formula & space group & system & functional & result \\
\hline
(11$\bar{2}$0)-oriented RuCoPbO$_6$ surface & P312 & 5.0 Å thin film & HSE06 hybrid DFT & ionization potential 7.13 eV \\
(110)-oriented SrNi$_4$P$_2$ surface & Cmmm & 14.9 Å thin film & PET-OMat-S (machine-learned potential) & surface energy 1.17 J/m2 \\